Computed values

At the DFT (r2SCAN) level, BSbO<sub>4</sub> in I4<sub>1</sub>/amd shows a computed energy gap of 2.40 eV.
According to DFT (PBE), InAlAsBi in R3m has a K<sub>0</sub> of 43 GPa.
At the HSE06+D3(BJ) level, the (010) surface of In2GaSb2As in Cm (9.0 Å film) shows a computed energy gap of 1.39 eV.
According to DFT (PBEsol), MgCdZnO<sub>3</sub> (11-20) in P3m1 (8.3 Å thin film) has an average nearest-neighbor distance ⟨d<sub>NN</sub>⟩ of 1.960 Å, an extent of the slab's atomic coordinates along the surface normal of 7.205 Å and a min. internuclear distance of 1.842 Å.
At the PBE+D3(BJ) level, a two-dimensional structure of HfSn<sub>2</sub>S<sub>5</sub>Se in Cm (1-layer) (remark: doubtful) shows an EA of 5.47 eV.
At the WC level, Ga<sub>2</sub>Ta<sub>3</sub> (100) in P4/mbm (13.7 Å thin film) (remark: doubtful: it includes the strain energy of another functional's geometry) shows a surface energy σ of 2.92 J/m2.
According to DFT (LDA), Mn<sub>3</sub>Fe in Pm-3m has a mean atomic volume of 10.0 Å³/atom.
According to DFT (r2SCAN), orthorhombic ruthenium diboride (100) (10.0 Å thin film) has a surface energy σ of 2.72 J/m2.
According to DFT (PBE), TiWO<sub>5</sub> (100) in Pmn2<sub>1</sub> (7.6 Å thin film) has an E<sub>vac</sub> − E<sub>VBM</sub> of 6.92 eV.
At the DFT (PBE) level, 2H-barium cobaltite in P6<sub>3</sub>/mmc (remark: doubtful: it includes the strain energy of another functional's geometry) shows a formation energy per atom of -1.84 eV/atom.
According to DFT (PBEsol), BaPbSn<sub>2</sub>S<sub>4</sub> (010) in C2/m (6.3 Å thin film) has a computed energy gap of 0.64 eV.
At the DFT (PBE) level, the (001) surface of HfTa2C3 in I4/mmm (6.7 Å film) (remark: doubtful) shows a D(E) averaged from about 0.2 eV below to about 0.2 eV above E<sub>F</sub> of 0.220 states/eV per atom.
At the DFT (PBEsol) level, a (001) slab of tungsten disilicide (approximately 12 Å thick) shows a work function φ of 4.51 eV.
At the DFT (PBEsol) level, a neutral vacancy on the lithium sublattice in Li<sub>4</sub>SrSe<sub>2</sub>I<sub>2</sub> in P4/mmm (36-atom supercell) shows a total spin magnetic moment of the cell of 1 Bohr magnetons and a maximum local spin moment of 0.192 Bohr magnetons.
According to PBE+D3, a silicon substitutional on arsenic (site 1 of 2) in Ga<sub>3</sub>As<sub>2</sub>Sb in P3m1 (1 of 8 replaced) has a computed gap between the highest occupied and lowest unoccupied levels of 0.000 eV.
At the DFT (PBEsol) level, CaC2-type barium peroxide (001) (10.1 Å thin film) shows a computed direct band gap of 2.156 eV.
At the DFT (PBE) level, a two-dimensional structure of lead selenide (remark: doubtful) shows an E<sub>vac</sub> − E<sub>VBM</sub> of 6.40 eV.
According to DFT (PBEsol), TaW<sub>6</sub> (001) in C2/m (14.0 Å thin film) has a surface energy σ of 4.10 J/m2.
According to r²SCAN+D3(BJ), ordered SnS<sub>1.5</sub>Se<sub>0.5</sub> in C2/m has a formation energy per atom of -0.55 eV/atom.
According to DFT (PBE), Ga<sub>2</sub>SiTe in P3m1 has a mean atomic volume of 26.8 Å³/atom.
According to PW91, a neutral vacancy on the gold sublattice in Ca<sub>2</sub>AuAgSb<sub>4</sub> in P-4m2 (32-atom simulation cell, with respect to the elemental phases) (remark: doubtful: it includes the strain energy of another functional's geometry) has an energy of formation of 0.73 eV.
According to PBE+D3(BJ), a two-dimensional structure of Mo<sub>3</sub>SSe<sub>4</sub>Te in Cm (1-layer) (remark: doubtful) has an EA of 4.03 eV.
According to SevenNet-0 (machine-learned potential), ordered Cs<sub>0.5</sub>Rb<sub>0.5</sub>BiF<sub>4</sub> in P2/m has a mean atomic volume of 19.6 Å³/atom.
According to PW91, a bromine substitutional on selenium (site 1 of 2) in ordered K<sub>0.5</sub>Na<sub>0.5</sub>LiSe in P4mm (1 of 8 replaced) has a computed maximum gap around the Fermi energy of 1.907 eV and a computed gap between the highest occupied and lowest unoccupied levels of 0.000 eV.